At the r2SCAN+U level, CaMnZr₂O₆ (10-11) (space group R3) (on: cation) (remark: with the H2O and NH3 split) shows a ΔΔE_ads(H₂O − NH₃) at a metal/metalloid ion site of -0.88 eV.
According to r2SCAN+rVV10, Lu₂In (space group P6₃/mmc) has a volume per atom of 25.5 Å³ per atom.
At the a search for surface states (r2SCAN) level, CaRh₂O₄ (space group Pnma) (remark: may differ on a face or cut of like energy) shows a calculated in-gap extent of unoccupied surface states below the bulk CBM of 0.33 eV, a calculated in-gap extent of occupied surface states above the bulk VBM of 0.36 eV and a calculated part of the energy gap E_g taken up by surface states of 0.69 eV.
According to RPBE, Cu₂Mo₃Se₄ (space group P-1) has a DFT-RPBE OH adsorption energy of 0.509 eV.
According to r²SCAN, PbZrO3 (space group Pbam) has a separation between the self-trapped electron level and the bottom of the conduction band of 1.29 eV and an energy gain on self-trapping of an excess electron of 0.02 eV.
At the r²SCAN level, Ba₆Sc₂Al₄O₁₅ (space group P2/c) shows a formation energy from the elements of -3.32 eV atom⁻¹.
According to r²SCAN, CaY₂S₄ (100) (space group Pnma) has a surface energy per unit area of 0.53 J m⁻².
According to r²SCAN, zinc nitride (space group Ia-3) (no spin) has a density ρ of 6.49 g/cm^3 and a cohesive energy of 2.83 eV atom⁻¹. When Zn3N2 (cubic, Ia-3) is measured, the density is 6.22 g/cm³ (298 K).
According to r2SCAN+rVV10, Cu₂ZnSnTeSe₃ (space group P1) has an elastic shear modulus of 26 GPa and an E of 68 GPa.
According to r2SCAN+rVV10, against HSE06's band edges, W on Ru's site in RuO4 (space group P-43n) has a donor transition level below the conduction band minimum of 0.99 eV, an acceptor energy level E_A measured from the top of the valence band of 3.39 eV and an ionisation energy of the defect's deepest level with respect to the closer band edge of 0.99 eV.
At the r2SCAN+rVV10 level, V₃MoO₄(AsO₄)₄ (space group P2) shows a density ρ of 4.46 g/cm^3, an energy above the lowest-energy combination of other phases of 9 meV/atom and a cohesive energy of 5.07 eV atom⁻¹.
At the derived from HSE06, and from the study of doping limits (r2SCAN+rVV10, against HSE06's band edges) level, Li2SrSe2 (space group P-3m1) shows an energy difference between the n-type and p-type doping limits of 3.43 eV.